[r2SCAN] W-Ru-Co-Cu compound W4Ru2CoCu in Amm2, +2% uniaxial strain along [001], other dimensions held: mean nearest-neighbour distance = 2.683 Å, shortest bond length from Ru to its first coordination sphere = 2.698 Å, distance from Ru to its farthest first-shell neighbor = 2.775 Å
[PBEsol] HfTa6P4 in P-6m2: atomic volume = 15.9 Å^3/atom
[r2SCAN] CsMg2Zn2As3 (cesium magnesium zinc arsenide) in Pmmm: atomic volume = 25.0 Å^3/atom
[PET-OMat-S (machine-learned potential)] Ba2VO3 (barium vanadium oxide) in C2/m: arithmetic mean of the Voigt and Reuss shear moduli = 45.76 GPa, VRH Young's modulus = 116.3 GPa, largest normal-mode wavenumber at the simulation cell's Brillouin-zone center = 424.9 1/cm, Poisson's ratio from the Hill-averaged bulk and shear moduli = 0.271, isotropic aggregate VP = 4.947 km s⁻¹, transverse wave speed cT in a polycrystalline solid = 2.772 km s⁻¹
[r2SCAN] wadsleyite (magnesium orthosilicate) in Imma, +2.4% biaxial strain in the (001) plane: distance from Si to its farthest first-shell neighbor = 1.720 Å, ε⊥ (normal to the (001) plane) = -1.682 %
[PET-OMAD-S (machine-learned potential)] Mg2PN3 in Cmc21, +1.2% uniaxial strain along [010]: E_strain = 0.918 meV atom⁻¹, stress along the uniaxial loading direction (positive for tension) = 2.297 GPa
[PET-OMat-S (machine-learned potential)] Mn-Fe-Zn compound MnFeZn4 in Immm: atomic volume = 13.8 Å^3/atom
[PBEsol] VSnO4 (vanadium tin oxide) in Pmn21: calculated band gap = 0.00 eV
[GW (G0W0 from r2SCAN)] C12H6N2O2S2 in P21/c: calculated band gap = 2.54 eV
[MS-B86bl] Sb4S3 in R-3m, -1% biaxial strain in the (0001) plane: electronic density of states near the Fermi level (within about 0.4 eV) = 0.116 states/eV per atom
[PET-OMat-S (machine-learned potential)] Mn-Ir-Co compound Mn4Ir2Co in R-3m: elastic stiffness constant C44 = 35.93 GPa, Poisson's ratio from the Hill-averaged bulk and shear moduli = 0.349, isotropic aggregate VP = 4.302 km s⁻¹, transverse wave speed cT in a polycrystalline solid = 2.071 km s⁻¹, Debye characteristic temperature from elastic data = 282.7 K
[LAK] Ta-Nb-W-Mo compound TaNbWMo in P4mm: electronic density of states near the Fermi level (within about 0.4 eV) = 0.741 states/eV per atom
[PBEsol] KCdCO3H in P-6m2 (remark: doubtful): harmonic mean of the directional hole effective masses = 3.939 m₀
[PET-MAD-S 1.6 (machine-learned potential)] PbBrCl in Cmmm, on the lattice of CaBrCl: minimum optical phonon frequency ω_min at the Γ point (imaginary modes negative) = -60.69 1/cm
[HSE06] Zr-Rh-Al compound ZrRhAl in P-62m: bulk elastic modulus = 162 GPa
[HISS] red lead in Pbam, at 9 GPa: calculated Eg (direct) = 1.945 eV, harmonic mean of the directional hole effective masses = 0.302 m₀